* m-hafnium dioxide, (S_O + Lu_Hf) complex, charge 0, spin 1/2, on the O site with 3 Hf at a mean 2.08 Å, about C1 symmetry, nucleus: Hf with 6 O at 2.07 to 2.19 Å and 1 S at 2.46 Å, 2.46 Å from the atom with the most spin: HSE06 hybrid DFT (remark: this charge is never the stable one; the isotropic part lacks core polarization) isotropic hyperfine coupling constant of ¹⁷⁷Hf -13.7 MHz, ¹⁷⁷Hf anisotropic hyperfine parameter b (A∥ = a + 2b) -0.72 MHz